{"compound": "Li2HgGeS2Te2", "space_group": "C2", "method": "r²SCAN", "B0 [GPa]": 35}
{"compound": "rock-salt MgSe", "space_group": "Fm-3m", "method": "GGA-PBEsol", "mean κ_lat (T = 300 K) [W/mK]": 11.95, "average lattice thermal conductivity of the isotopically pure crystal at 300 K [W/mK]": 12.31}
{"compound": "NbRhCu4", "space_group": "F-43m", "system": "pressurized to 3 GPa", "method": "HSE", "density of states N(E) averaged over approximately EF ± 0.2 eV [states/eV per atom]": 0.147}
{"compound": "MgLaPt2Al2", "space_group": "P-3m1", "method": "r2SCAN+SOC", "density of states N(E) averaged over approximately EF ± 0.2 eV [states/eV per atom]": 0.539}